wurtzite GaN (P63mc), Mg on Ga's site next to Zn on Ga's site, charge -1, spin 1/2, about C1 symmetry by DD-PBE0 on HSE06 geometries -> combined contribution of all gallium atoms to the net spin magnetisation -0.01 electrons, combined contribution of all magnesium atoms to the net spin magnetisation 0.01 electrons, combined contribution of all nitrogen atoms to the net spin magnetisation 0.95 electrons, combined contribution of all zinc atoms to the net spin magnetisation 0.04 electrons
monoclinic gallium oxide, substitutional hafnium impurity at the gallium site complexed with a substitutional zinc impurity at the gallium site (Hf_{Ga}–Zn_{Ga}), charge +1, spin 1/2, on the Ga site with 4 O at a mean 1.84 Å and the Ga site with 6 O at a mean 2.00 Å, about C1 symmetry by r²SCAN on HSE06 geometries -> combined contribution of all gallium atoms to the net spin magnetisation -0.02 electrons, combined contribution of all hafnium atoms to the net spin magnetisation 0.00 electrons, combined contribution of all oxygen atoms to the net spin magnetisation 1.01 electrons, combined contribution of all zinc atoms to the net spin magnetisation 0.01 electrons